NaAgBr₂ [R3̄m, No. 166] by DFT-PBE → bulk modulus 27 GPa
SrAlO(BO3) [P212121] by DFT-r2SCAN → net spin moment 0.00 Bohr magnetons per atom
Mn2BeB2 [Immm] by DFT-r2SCAN → heat of formation -0.39 eV atom⁻¹
Lu4V3ReO14 [R-3m] by r²SCAN+U → FM stabilisation energy against the most favourable competing order 27 meV per magnetic atom
Ni₈H [P3̄m1, No. 164], double counting: fixed, kelvin: 600 by PBEsol+DMFT at 600 K with a fixed double counting → relative DMFT spectral weight of the magnetic ions at the poorer gap edge (taken as 0 for no gap or a gap set by a wide band) 0.0 %
EuMgPd [Pnma, No. 62] by DFT-r2SCAN → mass per unit volume 6.68 g/cm³, signed distance to the hull of all other phases (positive above) -28 meV/atom, atomisation energy per atom 3.26 eV atom⁻¹, DOS at the Fermi level 0.59 per eV per atom
MgNiGe₂O₆ [C2/c, No. 15] by r²SCAN+U → volume 10.8 Å3/atom
Cu₂(AsO₄)Br [P2₁/m, No. 11] by r²SCAN+rVV10 → volume 14.3 Å3/atom
strontium molybdate(IV) [P1̄, No. 2] by a test of r²SCAN+U's magnetic order (no splitting calculated) → mean AM spin splitting at the HSE06 level 0.000 eV
cubic perovskite cesium strontium chloride by r²SCAN+rVV10 → theoretical smallest direct gap 5.89 eV
LiCoF6 [R-3] by r²SCAN+U → heat of formation -1.89 eV atom⁻¹
V₃Ni₃BeSi₂ [P6̄2m, No. 189] by DFT-r2SCAN → bulk modulus 181 GPa
KPdCrF₆ [P4₂/mmc, No. 131] by r²SCAN+U → largest site-resolved magnetic moment 2.48 μB, saturation magnetization 0.43 T, FM stabilisation energy against the most favourable competing order 18 meV per magnetic atom
Cu2SiSe3 [Cc] by DFT-HSE06 → theoretical smallest direct gap 1.48 eV
LiV₂O₄ [Pmc2₁, No. 26] by DFT-r2SCAN → mass per unit volume 4.22 g/cm³, signed distance to the hull of all other phases (positive above) 4 meV/atom, atomisation energy per atom 5.80 eV atom⁻¹, DOS at the Fermi level 0.31 per eV per atom
double perovskite calcium magnesium tungstate by DFT-r2SCAN → mass per unit volume 5.52 g/cm³, signed distance to the hull of all other phases (positive above) -26 meV/atom, atomisation energy per atom 6.10 eV atom⁻¹